At the r²SCAN+D3(BJ)-ATM level, the VCu2 (110) surface (I4/mmm, No. 139) (8.8 Å film) shows a DOS within ~0.2 eV of EF of 0.876 states/eV per atom.

According to r²SCAN+rVV10, the (10-10) surface of Ti2ZnAl3 (P63/mmc) (4.4 Å film) has a DOS within ~0.2 eV of EF of 0.708 states/eV per atom.

According to HSE06, CaPd2GeSi (I4mm) has a DOS within ~0.2 eV of EF of 0.418 states/eV per atom.

At the HISS level, the (010) surface of MnFeB2 (Amm2) (7.2 Å film) shows a DOS within ~0.2 eV of EF of 0.207 states/eV per atom, a spin polarisation in the vicinity of the Fermi level of 16.57 % and a maximum atom-resolved spin moment of 3.810 μ_B.